DFT results

According to r2SCAN meta-GGA, the barium yttrium copper oxide BaYCuO₃ (space group P6₃/mmc) has a net moment of 0.00 μB per atom. According to r2SCAN meta-GGA, the strontium tin niobium nitride SrSnNbN₃ (space group P4/nmm) has a net moment of 0.00 μB per atom. At the r2SCAN+rVV10 level, V₃AlBi intermetallic (space group R3̄m) shows a volume of 17.3 Å³ per atom. According to r2SCAN, by a search for non-collinear orders, Re4FeAlB2 (space group P-6m2) has a net moment with spins free to turn of 0.00 μB per formula unit. According to r2SCAN+rVV10, harmonic, LiB₂C₅N (space group Pnma) has a lowest optical phonon at Γ (negative if imaginary) by r2SCAN of 39 cm⁻¹, a highest phonon at Γ without the LO shift by r2SCAN of 1541 cm⁻¹, a lowest phonon among the waves that double the cell (negative if imaginary) by r2SCAN of 24 cm⁻¹, a most imaginary phonon (negative, or 0 if there is none) by r2SCAN of 0 cm⁻¹, a top of the phonon spectrum by r2SCAN of 1559 cm⁻¹ and a mean phonon frequency by r2SCAN of 803 cm⁻¹. At the r2SCAN meta-GGA level, the titanium manganese aluminum germanide Ti₄Mn₆AlGe (space group P3̄m1) shows a shear modulus of 83 GPa and a Young's modulus of 188 GPa. At the r2SCAN+DMFT at 600 K with a fixed double counting level, trimanganese silicide (space group Pm3̄m) (double counting: fixed, kelvin: 600) shows a magnetic ions' share of the states at the poorer edge of the gap by DMFT, taken as 0 if there is no gap or a wide band sets it of 0.00 %. At the r2SCAN meta-GGA level, the chromium boride Cr₄B (space group Cmcm) shows a density of 6.48 g/cm³, an energy above competing phases of 159 meV/atom, a cohesive energy of 4.04 eV/atom and a states at Fermi level of 0.27 per eV per atom. Experimentally, Cr4B (orthorhombic, Fddd) has a density of 6.28 g/cm³.